DFT results

Crystal & Symmetry & Method & Remark & Effective mass of electrons [mₑ] \\
\hline
GaSc2Y3N6 & #65 & DFT (PBEsol) & doubtful: the gap is so narrow that the bands may be inverted & 0.20 \\
Ag2ZnHfTe4 & I-42m & HSE06 hybrid DFT & - & 0.51 \\
Y2H2Te3Se & Pm & GLLB-SC & - & 0.74 \\
Y2OS2 & #72 & r2SCAN+D3(BJ) & - & 0.41 \\
ZrHfSc2N2O4 & #5 & MS1 & - & 0.61 \\
In5P2Sb3 & #119 & TASK & - & 0.04 \\
NbAlO4 & #216 & EV93 & - & 0.70 \\
TeSe3O8 & #6 & SCAN+rVV10 & doubtful & 1.60 \\
CaNaAsO4 & #82 & DFT-LDA & - & 0.51 \\
ZnMnS2 & #115 & LDA+U & - & 0.23 \\
LiGePSe & #160 & OFR2 & doubtful: the gap is so narrow that the bands may be inverted & 0.10 \\
RbKI2O6 & #6 & mBEEF & - & 0.54 \\
ScLaF6 & #225 & DFT (PBEsol) & doubtful & 4.89 \\
KNaZr2O6 & Cm & DFT-LDA & - & 1.06 \\
InPtHfLi & #216 & DFT-LDA & - & 1.46 \\
Al2BPAs2 & #156 & SCAN+rVV10 & - & 0.19 \\
Zn3Cd2SeTe4 & #160 & r2SCAN meta-GGA & - & 0.11 \\
CsTl2NbSe4 & I-42m & AM05 & doubtful & 1.09 \\
Sb2Te2O7 & #12 & r2SCAN meta-GGA & doubtful & 1.24 \\
Ca2KRbSb2 & #99 & DFT (PBEsol) & - & 0.64 \\
Be4SeO3 & #215 & WC & - & 0.43 \\
Li2RbAs & #225 & DFT-LDA & - & 0.14 \\
Cd4S2SeTe & P-4m2 & HSE06 hybrid DFT & - & 0.13 \\
AgFrO2 & #63 & mTASK & doubtful & 2.13 \\
Ag2SiS3 & #9 & HSE06 hybrid DFT & - & 0.23 \\
BiAgLi2S4 & #121 & HSE06 hybrid DFT & - & 0.46 \\
CuCs3F6 & #2 & LDA+U & doubtful & 2.27 \\
Mg5S2Se2Te & #160 & r2SCAN meta-GGA & - & 0.25 \\
In4TeSeS2 & R3m & HSE06+D3(BJ) & - & 0.13 \\
NaLi2P & R3m & r2SCAN meta-GGA & - & 0.23 \\
Au4Ag4SeS3 & #8 & r2SCAN meta-GGA & - & 0.16 \\
AlAgC4P2N2 & #35 & DFT (PBEsol) & doubtful & 1.81 \\